ωB97X-D3(BJ) gives gaseous RuBr2(CO)2 (name: dibromodicarbonylruthenium) a Hirshfeld charge on the Ru atom of 0.42 e, a Hirshfeld charge on each Br atom of -0.25 e and a Hirshfeld charge on each carbonyl ligand of 0.04 e. ωB97X-D3(BJ) gives gaseous RuCpEt(CO)⁻ (doublet, rearranged, anion of: carbonyl(cyclopentadienyl)(ethyl)ruthenium) a Hirshfeld charge on the Ru atom of 0.21 e and a Hirshfeld spin population on the Ru atom of 0.79.